First-principles data

crystal & functional & remark & r(C–H) within the adsorbate [Å] \\
\hline
Ru(C2H5)Cp(CO)2 adsorbed on Ru(10-11) & rev-vdW-DF2 & some starts fell apart, so it may be short-lived & 1.15 \\